Computed values

| compound | symmetry | functional | formation energy per atom [eV atom⁻¹] |
|---|---|---|---|
| Be2BiI | P3m1 | r2SCAN+D4 | 0.16 |
| TaMoN2 | No. 156 | PET-OMAD-S (machine-learned potential) | -0.87 |